- WNb2VC4 (space group Pmm2): revPBE (remark: doubtful: it includes the strain energy of another functional's geometry) enthalpy of formation -0.15 eV atom⁻¹
- ordered Hf0.25Ti0.75O2 (space group Cm): PBE (remark: doubtful: it includes the strain energy of another functional's geometry) enthalpy of formation -3.10 eV atom⁻¹
- Hf3Mg2Ba3As10 (space group Amm2): r2SCAN+rVV10 (remark: doubtful: it includes the strain energy of another functional's geometry) enthalpy of formation -0.73 eV atom⁻¹
- TaN (space group P63/mmc): LAK (remark: doubtful: it includes the strain energy of another functional's geometry) enthalpy of formation -0.92 eV atom⁻¹; vs measured: TaN (hexagonal): formation enthalpy -1.3 eV/atom (298 K)
- TaHfAl4C5 (space group R3m): PBEsol enthalpy of formation -0.36 eV atom⁻¹
- AlBiSc2O6 (space group P-6m2): PW91 (remark: doubtful: it includes the strain energy of another functional's geometry) enthalpy of formation -2.57 eV atom⁻¹
- CdI2-type rhodium ditelluride: MACE-MPA-0 (machine-learned potential) (remark: doubtful: it includes the strain energy of another functional's geometry) enthalpy of formation -0.41 eV atom⁻¹
- MoV3Ti4N4 (space group Pmm2): LDA (remark: doubtful: it includes the strain energy of another functional's geometry) enthalpy of formation -1.47 eV atom⁻¹
- BiTiSc2O6 (space group R3): PBEsol enthalpy of formation -2.83 eV atom⁻¹
- Sn3MgO4 (space group P4mm): LDA (remark: doubtful: it includes the strain energy of another functional's geometry) enthalpy of formation -1.75 eV atom⁻¹
- BiSbTe3 (space group Cc): PBEsol enthalpy of formation -0.05 eV atom⁻¹
- Sn2GeSi3N8 (space group Pm): SevenNet-0 (machine-learned potential) enthalpy of formation -0.45 eV atom⁻¹